Compound; Space group; System; Functional; Remark; Result
MoWC₂; Amm2, no. 38; -; DFT-LDA; doubtful: it includes the strain energy of another functional's geometry; enthalpy of formation -0.25 eV/atom
CsMg3ZnPAs2; Pmm2; -; LAK; -; direction-averaged hole mass m_h (harmonic mean) 0.504 m_0
K2HfF4BrCl; Cm; -; vdW-DF3-opt1; -; average volume per atom 20.4 A^3/atom
Sc₂SbBi; P6₃/mmc, no. 194; at 4 GPa; r2SCAN meta-GGA; -; relative change in volume ΔV/V_0 -5.251 %